DFT-HSE06 gives the Sc_Hf–Al_Zr complex in ordered Hf0.5Zr0.5O2 [Pc, no. 7] (polar orthorhombic phase, Hf and Zr in alternate (001) planes, charge -1, spin 1/2, about C1 symmetry, nucleus: Zr with 7 O at 2.03 to 2.31 Å, 4.72 Å from the atom with the most spin) (remark: this charge is never the stable one; the isotropic part is numerically unsure by about 3 MHz; the isotropic part lacks core polarization) an isotropic component of the ⁹¹Zr hyperfine tensor of -2.61 MHz.
r2SCAN on HSE06 geometries gives the V_O–Ga_Zr complex in monoclinic ZrO2 [P21/c, no. 14] (charge -2, spin 1/2, on the O site with 3 Zr at a mean 2.09 Å, about C1 symmetry, nucleus: Zr with 7 O at 2.05 to 2.28 Å, 3.38 Å from the atom with the most spin) (remark: hardly checked against measurements for such a metal; much of the isotropic part may be the PAW potential's error; the isotropic part is numerically unsure by about 3 MHz; the orbital term is left out, and may be large; the isotropic part lacks core polarization; in a test radical the isotropic part was over 25% off the all-electron value) an isotropic component of the ⁹¹Zr hyperfine tensor of 8.80 MHz.